- Ta4W3(010) surface [Cm], 6.4 Å thick film: HSE06 calculated band gap 0.0 eV